## yttrium bismuth arsenide (Y2BiAs) (space group R-3m)
r2SCAN+rVV10 results
interband part of Im ε(ω) at a photon energy of 3 eV: 13
interband part of Im ε(ω) at a photon energy of 5 eV: 9.9

## C16H30N4O2S2 (space group P-1)
r2SCAN+rVV10 results
average Bader charge of C: 0.35 e
average Bader charge of H: 0.06 e
average Bader charge of O: -1.26 e
average Bader charge of N: -1.28 e
average Bader charge of S: 0.03 e

## Th-Sc compound ThSc2 (space group R-3m)
r²SCAN results
interband part of Im ε(ω) at a photon energy of 3 eV: 13
interband part of Im ε(ω) at a photon energy of 5 eV: 4.7

## Ag3F8Te (space group C222)
r²SCAN results
DOS(EF) (with SOC): 0.44 per eV per atom

## V-Mn-Ni-Pt compound VMnNiPt (space group Pmmm)
r²SCAN results
interband part of Im ε(ω) at a photon energy of 0.5 eV: 24
interband part of Im ε(ω) at a photon energy of 0.75 eV: 19
interband part of Im ε(ω) at a photon energy of 1 eV: 22
interband part of Im ε(ω) at a photon energy of 1.25 eV: 29
interband part of Im ε(ω) at a photon energy of 1.5 eV: 33
interband part of Im ε(ω) at a photon energy of 2 eV: 52

## zirconium nickel germanide (Zr3Ni4Ge2) (space group P-62m)
r²SCAN results
DOS at the Fermi level: 0.77 per eV per atom

## calcium chromium iron carbide (CaCrFeC2) (space group I-4m2)
r²SCAN results
average Bader charge of Ca: 1.41 e
average Bader charge of Cr: 1.05 e
average Bader charge of Fe: 0.56 e
average Bader charge of C: -1.51 e

## barium manganese hafnium oxide (Ba3MnHf2O9) (space group P-3m1)
r2SCAN+U results
in-plane (ab) electron effective mass: 2.6 m₀
me* along c: 2.5 m₀

## C10H10N2 (space group P21)
r2SCAN+rVV10 results
average Bader charge of C: 0.20 e
average Bader charge of H: 0.05 e
average Bader charge of N: -1.27 e

## ZrSiSe (space group P4/nmm)
r²SCAN results
DOS at the Fermi level: 0.083 per eV per atom

## Ti2CoRh (space group P4/mmm)
r²SCAN results
Ti 3d partial density of states at the Fermi level per eV per Ti atom: 0.83
Co 3d partial density of states at the Fermi level per eV per Co atom: 0.23
Rh 4d partial density of states at the Fermi level per eV per Rh atom: 0.34

## Ca-Ag-Ga compound CaAg5Ga2 (space group Immm)
r²SCAN results
interband part of Im ε(ω) at a photon energy of 0.5 eV: 74
interband part of Im ε(ω) at a photon energy of 0.75 eV: 55
interband part of Im ε(ω) at a photon energy of 1 eV: 33
interband part of Im ε(ω) at a photon energy of 1.25 eV: 29
interband part of Im ε(ω) at a photon energy of 1.5 eV: 21
interband part of Im ε(ω) at a photon energy of 2 eV: 10

## C3Hf4S (space group P63/mmc)
r²SCAN results
CIELAB lightness L*: 71
colour parameter a*: 10
CIELAB b*: 14
CIELAB chroma C*: 17

## Co-Sn compound Co8Sn (space group I4/mmm)
r²SCAN results
modulus of the Co atomic spin moment with SO coupling: 1.90 Bohr magnetons
net μ_spin (SOC): 14.27 μB per formula unit

## AtBiS (space group P21/m)
r2SCAN+rVV10 results
mean atomic volume: 36 Å3/atom

## Zr-Pd-Au compound ZrPd6Au (space group P4/mmm)
r²SCAN results
interband part of Im ε(ω) at a photon energy of 0.5 eV: 50
interband part of Im ε(ω) at a photon energy of 0.75 eV: 37
interband part of Im ε(ω) at a photon energy of 1 eV: 45
interband part of Im ε(ω) at a photon energy of 1.25 eV: 25
interband part of Im ε(ω) at a photon energy of 1.5 eV: 18
interband part of Im ε(ω) at a photon energy of 2 eV: 27